| Crystal | Space group | Theory | Theoretical band gap [eV] |
|---|---|---|---|
| HfPd3 | Pm-3m, #221 | vdW-DF-cx | 0.00 |